Relaxed structures from a DFT study of the aqueous cleavage of the Ge-H bond of GeH2(GeH3)-H (a cluster model of germanium) by acid hydrolysis with H3O⁺; 3 further explicit waters

They can include metastable forms and fragments. Learned potentials proposed many of the starting structures.

The reactants' complex (2 Ge, 15 H and 4 O atoms, charge +1, singlet), relaxed in B3LYP-D4 in a continuum of water:
21
pbc="F F F"
Ge -0.031 2.545 0.56
Ge 1.36 1.15 -0.871
H 2.391 2.021 -1.621
O -2.368 -0.009 -0.828
O 0.35 -0.821 2.311
O 0.692 -2.69 -1.423
O -0.976 -1.837 0.344
H -0.804 3.575 -0.289
H -1.056 1.705 1.347
H 0.845 3.313 1.572
H 0.509 0.406 -1.921
H 2.132 0.099 -0.047
H -0.118 -0.032 2.634
H -1.773 0.448 -1.446
H -2.619 0.675 -0.184
H 1.185 -0.475 1.952
H -0.455 -1.421 1.121
H 1.27 -3.401 -1.099
H -0.299 -2.183 -0.342
H -1.528 -1.101 -0.106
H 1.294 -1.966 -1.664

The products' complex (2 Ge, 15 H and 4 O atoms, charge +1, singlet), relaxed in B3LYP-D4 in a continuum of water:
21
pbc="F F F"
Ge -1.74 0.771 1.199
Ge -1.201 1.607 -1.025
H 2.267 2.683 1.474
O -0.744 -2.066 -1.46
O 0.728 -2.13 0.885
O 2.09 0.003 -0.232
O 0.058 0.351 -1.751
H -2.703 1.759 1.879
H -0.44 0.652 2.009
H -2.406 -0.607 1.058
H -2.302 1.538 -2.092
H -0.377 2.898 -1.115
H -0.246 -2.247 -0.627
H -0.402 -2.698 -2.112
H 0.916 0.295 -1.183
H 0.179 -1.865 1.642
H 1.197 -2.927 1.179
H -0.299 -0.613 -1.74
H 2.187 0.73 0.404
H 1.716 -0.751 0.282
H 1.522 2.618 1.326
